Computed values

Compound & System & Functional & Remark & Result \\
\hline
(101) surface of α-cristobalite SiO2 with 4.9 Q³ silanols per nm² & reaction O-SiH(NMe2)2* + NH2 → O-SiH(NMe2)(NMeCH2)* + NH3 (hydrogen abstraction by a radical; following O-H* + SiH(NMe2)3 → O-SiH(NMe2)2* + HNMe2; the grafted Si is bonded to one O of the surface), lateral cell size 1.63 nm² & transition-state theory on HSE06-D3(BJ)//r2SCAN+rVV10 & not checked against measurements; depends by tenths of an eV on whether the radical is hydrogen-bonded; depends on whether the radical takes a hydrogen bond & log10 of the rate of crossing the barrier in s⁻¹ (from the gas at 1 Torr, per free site, 100 °C) 3.1; log10 of the rate of crossing the barrier in s⁻¹ (from the gas at 1 Torr, per free site, 200 °C) 3.1; log10 of the rate of crossing the barrier in s⁻¹ (from the gas at 1 Torr, per free site, 300 °C) 3.1; log10 of the rate of crossing the barrier in s⁻¹ (from the gas at 1 Torr, per free site, 400 °C) 3.1; log10 of the rate constant of crossing the barrier in s⁻¹ (from the adsorbed state, 100 °C) 10.5; log10 of the rate constant of crossing the barrier in s⁻¹ (from the adsorbed state, 200 °C) 10.9 \\
low-density non-crystalline InGaZnO4 (mass density 4.75 g/cm³) & O atom (bonded to 2 Ga and 1 Zn; 2.83 Å from the defect) at an O vacancy holding one H (charge +1; as H on metal; the missing O was bonded to 2 In and 1 Ga; nearest metals Ga at 1.7 Å, In at 2.0 Å, In at 2.4 Å, Ga at 3.3 Å and Zn at 3.8 Å) & HSE06 on r2SCAN geometries & such values missed their lab check; a learned potential made the glass; the sign means little, as η is near 1 & quadrupole coupling C_Q of ¹⁷O -4.95 MHz \\
SiCl4 on 1 ML F-capped Si(111) (one F atop each top Si) & non-dissociative adsorption, θ = 0.87 nm⁻² & r2SCAN+rVV10 & an idealized termination & shortest nonbonded distance from adsorbate Si to surface F 3.26 Å; largest change in Si-Cl bond length on adsorption 0.002 Å \\
N on O's site in amorphous In-Ga-Zn oxide (In:Ga:Zn = 2:2:1) & mean over sites, Fermi level at the conduction band minimum, against ½N2 and ½O2 & HISS & a learned potential made the glass; not checked against measurements, and a related check on crystals missed; a single hole may be bound too weakly & formation energy (charge 0) 4.78 eV \\
a-Si3N4 slab terminated by NH2 (4.3 nm⁻²) and NH (4.3 nm⁻²) & reaction N-H* + Si3H8 → N-SiH(SiH3)2* + H2, slab cell with a surface area of 1.16 nm² & r2SCAN+rVV10 & not checked against measurements; its edge-sharing tetrahedra may be unusually reactive; one patch of a glass that a learned potential made; the slab has a lower form & reaction energy (from the separated reactants to the adsorbed products) -0.70 eV; reaction energy (from the separated reactants to the separated products) -0.62 eV; desorption energy of the gaseous product 0.08 eV \\
CHCHCCHCHO* + O* → CCHCCHCHO* + OH* on Ru(0001) & - & rev-vdW-DF2 & - & C-H distance in the transition state (breaking bond) 1.49 Å; H-O distance in the transition state (forming bond) 1.27 Å; magnitude of the transition state's imaginary frequency (rigid slab) 1625 cm-1; net Bader charge on the adsorbate in the transition state -1.80 e; zero-point correction to the forward barrier -0.10 eV \\
MoO2Cl2/aminated m-HfO2(001) (3.8 μ-NH2 and 3.8 μ-OH per nm²) & non-dissociative adsorption, θ = 0.95 nm⁻² & r2SCAN+rVV10 & not checked against measurements; the surface is metastable, as it has a lower form & adsorption energy (negative if bound) -1.93 eV \\
GaCl3 on the bare molybdenum (110) surface & coverage 0.89 per nm², reacted: split into Ga (on Mo) and 3 × Cl (on Mo), 3 Ga-Cl bonds opened & rev-vdW-DF2 & - & shortest bond from adsorbate Ga to surface Mo 2.54 Å \\